Simulation summary

beta-germanium disulfide (P2₁/c), P dopant on a S site (P(S))
functional: r²SCAN+rVV10, against HSE06's band edges
acceptor transition level relative to the valence band maximum: 2.06 eV
deepest defect level measured from the nearest band edge: 1.41 eV
acceptor-related emission peak energy: 1.07 eV
classical carrier capture barrier ΔEb: 0.85 eV

SrMg₂P₂ (P3̄m1), Rb dopant on a Sr site (Rb(Sr))
functional: a hydrogen-like model (on r²SCAN's band mass)
remark: a hydrogen-like estimate
acceptor transition level relative to the valence band maximum: 0.06 eV
deepest defect level measured from the nearest band edge: 0.06 eV

SnGe₃(SeO₃)₈ (R3̄), As dopant on a Se site (As(Se))
functional: r²SCAN+rVV10, against HSE06's band edges
acceptor transition level relative to the valence band maximum: 2.55 eV
deepest defect level measured from the nearest band edge: 2.52 eV

Rb₂LiCuMg₂Te₄ (C222), Li-on-Mg antisite defect (Li(Mg))
functional: r²SCAN+rVV10, against HSE06's band edges
acceptor transition level relative to the valence band maximum: 0.65 eV
deepest defect level measured from the nearest band edge: 0.65 eV

KCa₄P₂I₃ (R3̄m), Se dopant on an I site (Se(I))
functional: r²SCAN, against HSE06's band edges
acceptor transition level relative to the valence band maximum: 0.42 eV
deepest defect level measured from the nearest band edge: 0.42 eV

K2NiF4-type calcium orthogermanate, Cl interstitial (Clᵢ)
functional: r²SCAN, against HSE06's band edges
acceptor transition level relative to the valence band maximum: 1.87 eV
deepest defect level measured from the nearest band edge: 1.87 eV

BiSc₄IrSb₄I₃₀ (P1), Mg dopant on a Sc site (Mg(Sc))
functional: r²SCAN+rVV10, against HSE06's band edges
acceptor transition level relative to the valence band maximum: 0.58 eV
deepest defect level measured from the nearest band edge: 0.58 eV
acceptor-related emission peak energy: 1.91 eV
classical carrier capture barrier ΔEb: 3.59 eV

AgAlTeSe (I212121), As on Se's site
functional: r²SCAN+rVV10, against HSE06's band edges
acceptor transition level relative to the valence band maximum: 1.01 eV
deepest defect level measured from the nearest band edge: 1.01 eV